[LDA] Mg2Cd2HgTe5 [R3m] (remark: doubtful: it includes the strain energy of another functional's geometry): E_f = -0.49 eV atom⁻¹
[HSE06] Sr₂CuN₂ [I4/mmm]: mean density of states in a window of roughly ±0.2 eV centred on E_F = 0.613 states/eV per atom
[OFR2] Ta3Mo2 [R-3m]: cell volume per atom = 16.7 Å^3/atom
[PBEsol] Ti₃Mo₅ [P4mm]: cell volume per atom = 15.5 Å^3/atom
[HSE06] Hf₂N₂S [P3̄m1], uniaxially strained by +2.25% along [0001], zero transverse strain: computed minimum direct band gap = 2.852 eV
[EAM (force field)] ZrPd₅ [Cmmm] (remark: without LO-TO splitting): maximum zone-center phonon frequency (no LO-TO splitting) = 215 cm^-1
[r2SCAN] SrCdO2 [R-3m]: Hill shear modulus = 44.64 GPa, polycrystalline Young's modulus (Hill) = 118.7 GPa, single-crystal elastic constant C11 = 183.0 GPa, single-crystal elastic constant C12 = 95.25 GPa, single-crystal elastic constant C13 = 78.27 GPa
[r2SCAN] V₄Mo₃ [R3̄m]: unit-cell edge length a = 4.288 Å, c = 18.68 Å, ρ_calc = 8.233 g/cm3, average nearest-neighbour interatomic distance = 2.619 Å
[rev-vdW-DF2] Tl₂SnSTe₂ [P3m1]: lowest optical-branch frequency at the BZ center (negative for an imaginary mode) = 38.41 cm^-1
[PBEsol] Cd₂Zn₃Te₅ [I4̄m2]: incompressibility = 46 GPa
[HSE06] TaCuGa₂ [P4/mmm]: E_f = -0.24 eV atom⁻¹
[r2SCAN+rVV10] 2H-BaNiO3 [P63/mmc]: E_f = -2.03 eV atom⁻¹